Calculated properties

Q: What does r2SCAN meta-GGA give for Si-site Cl at the (101) twin boundary in NiSi (MnP structure type) (replacing Si at the most open boundary site, coverage of one solute atom per 1.01 nm²) (remark: not checked against measurements)?
A: The segregation energy relative to a substitutional site in bulk NiSi (negative = favorable segregation) is -0.63 eV.

Task: estimate the RPBE//rev-vdW-DF2 result for the dissociation step *CCN → *CN + *C on the (0001) facet of Ru (remark: not checked against measurements).
Answer: ΔE$_r$ (each adsorbed species calculated separately) -0.34 eV

Task: estimate the LAK on r²SCAN geometries result for a Ga atom (bonded to 4 O; 3.96 Å from the defect) at interstitial H (charge -1; as H on metal; nearest metals In at 1.7 Å, Ga at 3.1 Å, Ga at 3.5 Å, Zn at 3.7 Å and Ga at 3.7 Å) in low-density amorphous InGaZnO$_4$ (5.24 g/cm³) (remark: such values missed their lab check; a learned potential made the glass; usually not the lowest form at this charge; the sign means little, as η is near 1).
Answer: ⁷¹Ga NMR quadrupolar coupling parameter C_Q -14.4 MHz

Q: What does HSE06-D3(BJ)//r²SCAN+rVV10 give for the etch step (*Si)SiCl3 → *SiCl + SiCl2(g) (SiCl2 leaving; once the site has reacted with 2 HCl) on (2×1) Si(100) with H on every dimer atom, one each (simulation cell with a 1.18 nm² cross-section parallel to the surface) (remark: r2SCAN+rVV10 missed its lab check on desorption)?
A: The energy change of reaction through to fully separated products is 2.07 eV and the product desorption energy is 0.52 eV.

Q: What does HSE06 hybrid DFT give for carbon at an interstitial site ($\mathrm{C_{i}}$) in beta-Si$_3$N$_4$ (charge +3, spin 1/2, about Cs symmetry, nucleus: Si with 4 N at 1.72 to 1.75 Å, 4.32 Å from the atom with the most spin) (remark: the isotropic part lacks core polarization)?
A: The ²⁹Si isotropic hf coupling (A$_{xx}$ + A$_{yy}$ + A$_{zz}$)/3 is -14.0 MHz and the axial spin-dipolar term b of the ²⁹Si A-tensor (A∥ = a$_{iso}$ + 2b) is -1.61 MHz.

Task: estimate the RPBE//r²SCAN+rVV10 result for the reaction O(surface) + 2 HF(g) → 2 F(surface) + H2O(g) on initially bare MgO(100), after replacing 8.5 O per nm² by 2 F each (1.41 nm² cell) (remark: not checked against measurements; a rebuilt layer, which a real surface needn't reach).
Answer: mean ΔE$_{rxn}$ from zero up to this coverage -2.02 eV and average reaction energy from 5.7 per nm² to this coverage -2.14 eV

Task: estimate the transition-state theory on optB88-vdW//r²SCAN+rVV10 result for the reaction Mo(C6H6)2 → C12H11Mo* + H* (by C-H scission) at a full inhibitor layer of acetylacetone (enol) (bound by Hacac → C5H7O2* + ½ H2; 3.3 per nm²) on bare Mo(110) surface (1.54 nm² slab cell, gas phase at 10 Pa) (remark: not checked against measurements; a spectator ligand has slipped on or left its metal; with estimated vibrations).
Answer: log10 k$_{fwd}$ (k$_{fwd}$ in s⁻¹, adsorbed reactant) at 250 °C -16.3

Task: estimate the RPBE result for a single Al adatom on the Ca-terminated (311) surface of C15-Al$_2$Ca (bulk-terminated, minimum-surface-energy termination) (remark: the same calculation in r2SCAN missed its lab check on pure metals' adatoms; this ideal face wouldn't be stable in equilibrium).
Answer: hopping barrier along [0$\bar{1}$1] 0.71 eV

Q: What does ωB97M-V//ωB97X-D3(BJ) give for gaseous TiH(NHMe)3 (name: hydridotris(methylamido)titanium)?
A: The Ti 3d AO contribution to the excess-electron MO (optimized anion) is 92 % and the excess-electron orbital RMS radius (optimised anion) is 1.1 Å.

Task: estimate the r²SCAN+rVV10//rev-vdW-DF2 result for the (10-12) surface of WAl5 (space group P6322) (outer planes as cut: AlW/Al2/Al2/Al2 at depths of 0.0/0.5/1.0/1.5 Å) (remark: not checked against measurements).
Answer: workfunction 4.07 eV

Task: estimate the transition-state theory on rev-vdW-DF2//r²SCAN+rVV10 result for the reaction Mo(C6H6)2 → Mo(C6H6)* + C6H6 at a full inhibitor layer of acetic acid (bound by AcOH + OH* → C2H3O2* + H2O; 5.4 per nm²), less one molecule per cell, on amorphous Al$_2$O$_3$ surface bearing 7.2 OH groups per nm² (1.11 nm² slab cell, gas phase at 10 Pa) (remark: not checked against measurements; a lower path may exist; an unconfirmed saddle; one patch of a glass that a learned potential made; the reference layer relaxed to a lower form; the slab has a lower form; with estimated vibrations).
Answer: Arrhenius activation energy of the reaction from the adsorbed state at 250 °C 1.77 eV and log10 k$_{fwd}$ (k$_{fwd}$ in s⁻¹, adsorbed reactant) at 250 °C -5.3

Q: What does ωB97X-D3(BJ) give for the transition state of the gas-phase protolysis SiH2Cl2 + CH3CH(CH3)OH → SiHCl2OCH(CH3)2 + H2 (singlet path)?
A: The length of the forming H–H bond is 1.14 Å and the Mayer bond order of the forming H-H bond is 0.35.

Task: estimate the rev-vdW-DF2 result for decomposition of adsorbed Al(CH$_3$)$_3$ to adsorbed Al(CH$_3$)$_2$ and adsorbed CH$_3$ on the W(110) surface (remark: this method missed its lab check; the saddle is mainly another motion than the bond's breaking).
Answer: activation energy from the adsorbed reactant 0.05 eV and E$_a$,app (from the gas-phase reactant) -1.83 eV

Q: What does LAK on r²SCAN geometries give for GaAs (F-43m) at a substitutional Sn doping level of 8.1×10²⁰ cm⁻³ (Ga-site dopant fraction x = 3.7%) (periodic charge-neutral doping, pristine r2SCAN lattice constants, SOC not included) (remark: the same calculation in HSE06 missed its lab check)?
A: The theoretical band gap change of the undoped host at the same electron concentration in a jellium background is -0.008 eV.

Task: estimate the ωB97M-V//r²SCAN+rVV10 result for tricarbonyl(trimethylenemethane)ruthenium adsorbed on a full inhibitor layer of tris(dimethylamino)(methyl)silane (bound by SiMe(NMe2)3 + H* → SiC5H15N2* + C2H7N; 1.4 per nm²) on amorphous SiO$_2$ surface bearing 4.1 OH groups per nm² (cell footprint 1.45 nm²) (remark: not checked against measurements; one patch of a glass that a learned potential made; the slab has a lower form).
Answer: molecular adsorption energy, E(surface + molecule) − E(surface) − E(molecule) -0.69 eV

Q: What does rev-vdW-DF2 on r²SCAN+rVV10 geometries give for the reaction Si-N + H2O → Si-OH + H-N of one molecule with one Si-N bond in amorphous SiOCN with 11 at.% H (Si$_{40}$O$_{40}$N$_{18}$C$_{10}$H$_{14}$ model) (one representative scissile bond of 1.76 Å making angles of 119° and 124° at N, first shells: 2 O and 2 N around the attacked Si, 3 Si around the leaving N) (remark: the same calculation in r2SCAN+rVV10 missed its lab check on reaction energies; the glass is a bond-switching model; includes a lasting rearrangement of the glass)?
A: The reaction energy relative to the gas-phase molecule and the pristine glass (negative = exothermic) is 0.49 eV.